crystal, space group, case, method, remark, result
NbScN2Br2, -, atomically thin sheet, HSEsol, doubtful, ionization potential (IP) 7.57 eV
Al2SeS, P-3m1, "atomically thin sheet, 1 layer", RPBE+D3, doubtful, E_vac − E_CBM 3.55 eV
Al3PtIr, P3m1, -, GGA-PBE, -, theoretical band-gap energy 0.00 eV
SnHfTi2S8, C222, -, optB88-vdW, doubtful: it includes the strain energy of another functional's geometry, "energy of mixing ΔE_mix (reference states: TiSnS4 and TiHfS4, both in space group I-4m2) 10.22 meV per atom"
Hf2SSe2Te, P3m1, -, r2SCAN+rVV10, doubtful, density of states within about 0.4 eV of the Fermi energy 0.119 states/eV per atom
NbTi3CN3, R3m, -, PET-OMat-S (machine-learned potential), -, bulk modulus K 269 GPa
TiNbSi2, Cmmm, -, PET-OMAD-S (machine-learned potential), without LO-TO splitting, highest-frequency Γ mode without LO–TO splitting 388 cm⁻¹
ScAuGe, P63mc, -, WC, doubtful, density of states within about 0.2 eV of the Fermi energy 0.174 states/eV per atom
GaAlO3, R-3, "(0001) surface, 13.4 Å film", MACE-MPA-0 (machine-learned potential), -, surface formation energy 1.01 J m-2
CdSe, -, "(110) film, about 9 Å thick", HSE06@PBE, -, theoretical band-gap energy 2.05 eV
W2MoO9, Cmmm, -, PBE+U, doubtful, effective mass of electrons 0.25 mₑ
PtK2C2(11-20) slab, P-3m1, 10.4 Å film, r2SCAN+rVV10, -, ionization potential (IP) 2.26 eV